Q: What does HSE06 give for palladium on the rhodium site (11-fold site) in tetragonal TiRh$_{5}$As in P4/mmm (1 out of 20) (remark: doubtful: the average over energy may be far from the value at the Fermi level itself, and can even change the other way)?
A: The density of states within about 0.4 eV of the Fermi energy is 0.503 states/eV per atom.

Q: What does r2SCAN give for Ge substituting for Nb in NbAu2 in P6/mmm (1 in 9)?
A: The density of states within about 0.4 eV of the Fermi energy is 0.452 states/eV per atom.

Q: What does HISS give for manganese on the nickel site in L12 Ni$_{3}$In (8.33% Mn-doped)?
A: The density of states within about 0.4 eV of the Fermi energy is 0.358 states/eV per atom, the spin polarization near the Fermi level is -23.04 %, the cell spin magnetic moment is 8.472 Bohr magnetons and the highest spin magnetic moment among all atomic sites is 4.220 Bohr magnetons.

Task: estimate the PBEsol result for monoclinic La$_{3}$Y$_{3}$P$_{2}$S$_{4}$ in Cm.
Answer: density of states within about 0.4 eV of the Fermi energy 0.399 states/eV per atom and energy of mixing ΔE$_{mix}$ (reference states: Y$_{3}$PS$_{2}$ and La$_{3}$PS$_{2}$, both in space group C2/m) 16.36 meV atom⁻¹

Task: estimate the HSE06 result for P substituting for Se in Y4CSeS2 in P2/m (25% P).
Answer: density of states within about 0.4 eV of the Fermi energy 0.232 states/eV per atom

Task: estimate the HSE06 result for trigonal UPdGa in P31m.
Answer: density of states within about 0.4 eV of the Fermi energy 0.421 states/eV per atom, spin polarization near the Fermi level 4.37 % and highest spin magnetic moment among all atomic sites 2.084 Bohr magnetons

Q: What does MS-B86bl give for platinum on the aluminum site in A15 Nb$_{3}$Al in Pm$\bar{3}$n (25% Pt-doped)?
A: The density of states within about 0.4 eV of the Fermi energy is 1.019 states/eV per atom.

Task: estimate the r2SCAN result for triclinic CuAg$_{3}$Bi$_{2}$O$_{8}$ in P$\bar{1}$.
Answer: density of states within about 0.4 eV of the Fermi energy 0.365 states/eV per atom and energy of mixing ΔE$_{mix}$ (reference states: Cu$_{2}$BiO$_{4}$ and Ag$_{2}$BiO$_{4}$, both in space group I41/a) 3.640 meV atom⁻¹

Task: estimate the HSE06 result for trigonal Sc$_{3}$NiGa$_{3}$Si$_{2}$ in P31m.
Answer: density of states within about 0.4 eV of the Fermi energy 0.347 states/eV per atom

Task: estimate the r²SCAN+rVV10 result for tin on the platinum site (site 1 of 2) in orthorhombic Pt$_{2}$Al in Pnma (1 out of 16).
Answer: density of states within about 0.4 eV of the Fermi energy 0.284 states/eV per atom

Q: What does HSE06 give for a neutral titanium monovacancy (site 1 of 3) in orthorhombic Ti$_{5}$Ru$_{6}$Al in Immm (supercell of 24 atoms)?
A: The density of states within about 0.4 eV of the Fermi energy is 0.423 states/eV per atom.

Task: estimate the HISS result for Mn substituting for Ir in BaIrNiSi2 in I-4m2 (1 in 5).
Answer: density of states within about 0.4 eV of the Fermi energy 0.277 states/eV per atom

Task: estimate the PBEsol result for iron on the aluminum site (site 2 of 2) in trigonal Sc$_{9}$Al$_{3}$N$_{2}$ in P$\bar{3}$m1 (1 out of 6).
Answer: density of states within about 0.4 eV of the Fermi energy 0.794 states/eV per atom, spin polarization near the Fermi level -8.93 %, cell spin magnetic moment 1.721 Bohr magnetons and highest spin magnetic moment among all atomic sites 2.582 Bohr magnetons

Q: What does LDA give for cubic Pd$_{3}$Cd in Pm$\bar{3}$m?
A: The density of states within about 0.4 eV of the Fermi energy is 0.887 states/eV per atom.

Task: estimate the r2SCAN result for Ca2IrAgC in P4/mmm.
Answer: density of states within about 0.4 eV of the Fermi energy 0.338 states/eV per atom

Task: estimate the vdW-DF-C09 result for neutral hydrogen at an interstitial site in orthorhombic CdSn$_{7}$O$_{8}$ in Pmm2 (supercell of 32 atoms).
Answer: density of states within about 0.4 eV of the Fermi energy 0.092 states/eV per atom